Calculated properties

crystal & space group & case & method & result \\
\hline
Mg$_{3}$N$_{3}$Ta & No. 63 & - & DFT (r2SCAN) & V/N 13.1 Å3/atom \\
AlCoCuNi & No. 47 & - & DFT (PBEsol) & isotropic Poisson ratio (VRH) 0.336; isotropic aggregate V$_{P}$ 6.049 km/s; speed of sound (shear waves, polycrystal) 3.010 km/s; elastic Debye temperature θ$_{D}$ 450.5 K \\
La$_{2}$MgO$_{6}$Sn & No. 148 & - & DFT (r2SCAN) & ΔH$_{f}$ -3.06 eV/atom \\
SrMgCdInSn & C2 & - & DFT (LDA) & average DOS within approximately ±0.4 eV of the Fermi level 0.274 states/eV per atom \\
Mg2Cd4TeSSe4 & C2/m & -0.75% biaxial strain in the (001) plane & DFT (r2SCAN) & lattice parameter a 6.890 Å; unit-cell parameter b 11.93 Å; cell length c 6.948 Å; ρ$_{calc}$ 5.997 g/cm³; mean distance to the closest neighbouring atom 2.742 Å; minimum first-shell distance around Se 2.738 Å \\
CaMg3O4 & Cmmm & - & HSE06+BSE & refractive index at 589 nm including excitonic effects 1.852 \\
Pb$_{3}$Se$_{3}$SnTe & No. 160 & - & DFT (PBEsol) & lowest optical-branch frequency at the BZ center (negative for an imaginary mode) 36.21 1/cm \\
zircon-type gadolinium(III) arsenate & - & +3.38% [110]/[001] shear strain & DFT (PBEsol) & magnetic moment 1.17 μ_B/atom \\